First-principles data

rhombohedral CoFe₂GeO₆ (R3), transition: Curie by PBE force theorem -> paramagnetic Curie temperature θ_p (force theorem) -906 K
orthorhombic Co₃IrTa (Cmmm), transition: Curie by PBE force theorem -> paramagnetic Curie temperature θ_p (force theorem) 883 K, magnon bandwidth from the magnetic force theorem 573 meV, spin-wave stiffness D from the magnetic force theorem 183 meV Å²
cubic Co₃MnN (Pm-3m), transition: Curie by PBE force theorem -> paramagnetic Curie temperature θ_p (force theorem) 900 K, magnon bandwidth from the magnetic force theorem 526 meV, spin-wave stiffness D from the magnetic force theorem 464 meV Å²
hexagonal CsF₃V (P6₃/mmc), transition: Néel by PBE force theorem -> paramagnetic Curie temperature θ_p (force theorem) -504 K, magnon bandwidth from the magnetic force theorem 132 meV, magnon velocity from the magnetic force theorem 55.3 km s⁻¹
Mn2Co3NiGe2 (I-42d), transition: Curie by PBE force theorem -> paramagnetic Curie temperature θ_p (force theorem) 928 K, magnon bandwidth from the magnetic force theorem 538 meV, spin-wave stiffness D from the magnetic force theorem 469 meV Å²
rhombohedral B₆Co₉LaMn₃ (R3m), transition: Curie by PBE force theorem -> paramagnetic Curie temperature θ_p (force theorem) -223 K
tetragonal CMn₃N (I4mm), transition: Néel by PBE force theorem -> paramagnetic Curie temperature θ_p (force theorem) -365 K, magnon bandwidth from the magnetic force theorem 321 meV, magnon velocity from the magnetic force theorem 40.6 km s⁻¹
rhombohedral Co₁₇Lu₂ (R-3m), transition: Curie by PBE force theorem -> paramagnetic Curie temperature θ_p (force theorem) 1498 K, magnon bandwidth from the magnetic force theorem 686 meV, spin-wave stiffness D from the magnetic force theorem 740 meV Å²
orthorhombic As₂BaCu₂Fe (Cmcm), transition: Néel by PBE force theorem -> paramagnetic Curie temperature θ_p (force theorem) -886 K, magnon bandwidth from the magnetic force theorem 248 meV, magnon velocity from the magnetic force theorem 91.6 km s⁻¹
monoclinic MnO₆OsSr₂ (C2/c), transition: Curie by PBE force theorem -> paramagnetic Curie temperature θ_p (force theorem) -315 K, magnon bandwidth from the magnetic force theorem 228 meV, spin-wave stiffness D from the magnetic force theorem 1394 meV Å²
Co9P (P4/m), transition: Curie by PBE force theorem -> paramagnetic Curie temperature θ_p (force theorem) 1233 K, magnon bandwidth from the magnetic force theorem 658 meV, spin-wave stiffness D from the magnetic force theorem 442 meV Å²
CsCo2S3 (Cmcm), transition: Néel by PBE force theorem -> paramagnetic Curie temperature θ_p (force theorem) -447 K